{"formula": "BeRh5Sc2B2", "sg": "P4/mbm, tetragonal", "xc": "DFT (r2SCAN)", "average interband ε₂ between 800 and 2500 nm": 22}
{"formula": "Sn2InMg", "sg": "P4/mmm, tetragonal", "xc": "DFT (r2SCAN)", "calculated electronic band gap E_g with SOC included [eV]": 0.00}
{"formula": "Co2Ca3Si4O14", "sg": "C2/c, monoclinic", "xc": "r2SCAN+U", "fully spin-polarised energy range at the top of the valence band [eV]": 0.32, "energy of the other spin channel's band edge above the conduction band minimum [eV]": 0.14}
{"formula": "NpPaCs2Se6", "sg": "Fm-3m, cubic", "xc": "r2SCAN+rVV10", "density of electronic states at ε_F [per eV per atom]": 0.63}